DFT results

We ran WC on In<sub>2</sub>Ga<sub>4</sub>PBi<sub>5</sub> (P3m1, No. 156) and found that its heat of formation is 0.05 eV per atom.